DFT results

Compound & Symmetry & System & Method & Result \\
\hline
rock-salt SiC & Fm$\bar{3}$m, cubic & - & LDA & density of electronic states g(E) within roughly 0.2 eV on either side of the Fermi level 0.153 states/eV per atom; Fermi velocity averaged over the Fermi surface 5.110 10⁵ m/s \\
hexagonal YAg$_{3}$Si$_{2}$ (yttrium silver silicide) & P6/mmm, hexagonal & - & PBE & density of electronic states g(E) within roughly 0.2 eV on either side of the Fermi level 0.434 states/eV per atom \\
cubic Cd$_{3}$PdN (cadmium palladium nitride) & Pm$\bar{3}$m, cubic & - & PBEsol & density of electronic states g(E) within roughly 0.2 eV on either side of the Fermi level 0.432 states/eV per atom; unscreened plasma energy averaged over polarisation directions 4.634 eV; directionally averaged resistivity–mean free path product 13.69 10⁻¹⁶ Ω m² \\
monoclinic CoGe & C2/m, monoclinic & +2.4% biaxial strain in the (001) plane, other dimensions held & PBE & density of electronic states g(E) within roughly 0.2 eV on either side of the Fermi level 0.609 states/eV per atom \\
HfTe2 & P-3m1 & +2.4% uniaxial strain along [0001] & LDA & density of electronic states g(E) within roughly 0.2 eV on either side of the Fermi level 0.316 states/eV per atom; Fermi velocity averaged over the Fermi surface 5.537 10⁵ m/s; energy relative to the unstrained structure 2.359 meV per atom; uniaxial tensile stress (negative in compression) 1.020 GPa \\
NbWTe₄ & P6̄m2 & uniaxial [11̄00] strain of +3%, laterally clamped & PBE & density of electronic states g(E) within roughly 0.2 eV on either side of the Fermi level 0.549 states/eV per atom \\
rhombohedral CrTiCSi & R3m, rhombohedral & at 6 GPa & rev-vdW-DF2 & density of electronic states g(E) within roughly 0.2 eV on either side of the Fermi level 0.944 states/eV per atom; Fermi velocity averaged over the Fermi surface 2.314 10⁵ m/s \\
rhombohedral Co$_{3}$SeSn$_{2}$Te & R3m, rhombohedral & - & PBEsol & density of electronic states g(E) within roughly 0.2 eV on either side of the Fermi level 0.651 states/eV per atom; spin polarization around the Fermi energy 14.17 %; largest local magnetic moment (spin contribution) 0.221 μ_B \\
monoclinic AlV$_{4}$SiC$_{2}$ & Pm, monoclinic & at 20 GPa & PBEsol & density of electronic states g(E) within roughly 0.2 eV on either side of the Fermi level 0.522 states/eV per atom \\
hexagonal Nb$_{2}$MoN$_{3}$ (niobium molybdenum nitride) & P$\bar{6}$m2, hexagonal & - & PBE & density of electronic states g(E) within roughly 0.2 eV on either side of the Fermi level 0.379 states/eV per atom \\
tetragonal Ni-Au-Mg compound NiAuMg$_{2}$ & P4/mmm, tetragonal & - & r2SCAN & density of electronic states g(E) within roughly 0.2 eV on either side of the Fermi level 0.445 states/eV per atom; Fermi velocity averaged over the Fermi surface 6.930 10⁵ m/s \\
orthorhombic Ti-Mo compound TiMo & Cmmm, orthorhombic & +0.5% biaxial strain in the (001) plane & revPBE & density of electronic states g(E) within roughly 0.2 eV on either side of the Fermi level 1.197 states/eV per atom; Fermi velocity averaged over the Fermi surface 4.409 10⁵ m/s \\